Zn₄Cu₃Mn [No. 123]
functional: DFT (LDA)
mean density of states in a window of roughly ±0.2 eV centred on EF: 0.354 states/eV per atom
near-EF spin polarization: -15.25 %
largest local magnetic moment (spin contribution): 2.512 Bohr magnetons
magnetocrystalline anisotropy per atom (positive favours an easy axis over an easy plane): 0.049 meV per atom
MAE density (easy axis if positive): 0.632 MJ/m³
local orbital moment on the most magnetic species: 0.024 Bohr magnetons

GaZnTi₆ [No. 200], +1.5% biaxial strain in the (001) plane
functional: DFT (LDA)
mean density of states in a window of roughly ±0.2 eV centred on EF: 0.896 states/eV per atom

AgCo8 [I4/mmm]
functional: DFT (LDA)
mean density of states in a window of roughly ±0.2 eV centred on EF: 1.031 states/eV per atom
near-EF spin polarization: -66.14 %
largest local magnetic moment (spin contribution): 1.600 Bohr magnetons

Sc2AuAl [P4/mmm]
functional: DFT-PBEsol
mean density of states in a window of roughly ±0.2 eV centred on EF: 0.781 states/eV per atom
avg. Fermi velocity vF: 2.964 10⁵ m/s
stiffness matrix element C11: 117.6 GPa
stiffness matrix element C12: 75.37 GPa
stiffness matrix element C13: 96.19 GPa
stiffness matrix element C33: 78.65 GPa

ScLu₃Ge₄ [No. 8], -1% biaxial strain in the (010) plane
functional: rev-vdW-DF2
remark: doubtful: the average over energy may be far from the value at the Fermi level itself, and can even change the other way
mean density of states in a window of roughly ±0.2 eV centred on EF: 0.465 states/eV per atom

ZnPd₃Sr₂Ge₄ [No. 115], +1% uniaxial strain along [001], other dimensions held
functional: WC
mean density of states in a window of roughly ±0.2 eV centred on EF: 0.459 states/eV per atom

Al₄Ni₂CoRh [No. 38]
functional: DFT-HSE06
mean density of states in a window of roughly ±0.2 eV centred on EF: 0.237 states/eV per atom
near-EF spin polarization: -0.84 %
largest local magnetic moment (spin contribution): 1.378 Bohr magnetons

Pd₄ScCa₂Ge₃ [No. 115]
functional: DFT-r2SCAN
mean density of states in a window of roughly ±0.2 eV centred on EF: 0.456 states/eV per atom

CoErC [No. 131], +1.6% uniaxial strain along [100], other dimensions held
functional: DFT-HSE06
mean density of states in a window of roughly ±0.2 eV centred on EF: 0.205 states/eV per atom
near-EF spin polarization: 28.06 %
largest local magnetic moment (spin contribution): 2.973 Bohr magnetons

WV2S2Se4 [P3m1], +3% shear strain between [11-20] and [1-100]
functional: N12
mean density of states in a window of roughly ±0.2 eV centred on EF: 0.514 states/eV per atom
near-EF spin polarization: -3.67 %
largest local magnetic moment (spin contribution): 0.576 Bohr magnetons

VS₂ [No. 136]
functional: DFT (LDA)
mean density of states in a window of roughly ±0.2 eV centred on EF: 0.869 states/eV per atom

Cu₂Pt₃Mo [No. 123], +1% biaxial strain in the (001) plane
functional: DFT-r2SCAN
mean density of states in a window of roughly ±0.2 eV centred on EF: 0.587 states/eV per atom
energy relative to the unstrained structure: 2.322 meV per atom
average in-plane stress (tensile positive): 2.339 GPa

V4WC4N [R-3m]
functional: TM
mean density of states in a window of roughly ±0.2 eV centred on EF: 0.505 states/eV per atom

Ru₄Ti₃Mg [No. 166]
functional: rMS-RPBEl
mean density of states in a window of roughly ±0.2 eV centred on EF: 0.677 states/eV per atom

A15 RhCr₃ [No. 223], -1% biaxial strain in the (001) plane
functional: DFT-PBEsol
mean density of states in a window of roughly ±0.2 eV centred on EF: 1.560 states/eV per atom
energy relative to the unstrained structure: 3.988 meV per atom
average in-plane stress (tensile positive): -5.459 GPa

GaCu₂Ni₃ [No. 65], +2% uniaxial strain along [001]
functional: DFT (LDA)
mean density of states in a window of roughly ±0.2 eV centred on EF: 0.592 states/eV per atom

Pt₃Co [No. 139]
functional: DFT-r2SCAN
mean density of states in a window of roughly ±0.2 eV centred on EF: 1.016 states/eV per atom
avg. Fermi velocity vF: 3.195 10⁵ m/s
near-EF spin polarization: -29.82 %
arithmetic mean of the Voigt and Reuss shear moduli: 93.22 GPa
modulus of elasticity (Hill average): 248.0 GPa
stiffness matrix element C11: 327.3 GPa

CuSr₂O₃ [No. 71], +3% biaxial strain in the (100) plane
functional: DFT-PBEsol
mean density of states in a window of roughly ±0.2 eV centred on EF: 0.124 states/eV per atom
energy relative to the unstrained structure: 19.50 meV per atom
average in-plane stress (tensile positive): 7.197 GPa

IrMo₂O₆ [No. 164], at 5 GPa
functional: OFR2
remark: not the ground state
mean density of states in a window of roughly ±0.2 eV centred on EF: 0.230 states/eV per atom
near-EF spin polarization: -31.35 %
largest local magnetic moment (spin contribution): 1.708 Bohr magnetons

Au₂NpSi₂ [No. 139]
functional: PBEsol+SOC
mean density of states in a window of roughly ±0.2 eV centred on EF: 1.450 states/eV per atom
largest local magnetic moment (spin contribution): 3.366 Bohr magnetons
largest orbital moment magnitude on any atom: 3.480 Bohr magnetons

PdZn4 [Immm]
functional: DFT-PBEsol
mean density of states in a window of roughly ±0.2 eV centred on EF: 0.279 states/eV per atom

Ta5Mo [P-3m1]
functional: DFT-r2SCAN
mean density of states in a window of roughly ±0.2 eV centred on EF: 1.090 states/eV per atom

Al₄Ni₃Co [No. 47]
functional: DFT-r2SCAN
mean density of states in a window of roughly ±0.2 eV centred on EF: 0.456 states/eV per atom

VZrBaSrO₆ [No. 216]
functional: DFT-r2SCAN
mean density of states in a window of roughly ±0.2 eV centred on EF: 0.337 states/eV per atom
near-EF spin polarization: 100 %
largest local magnetic moment (spin contribution): 0.980 Bohr magnetons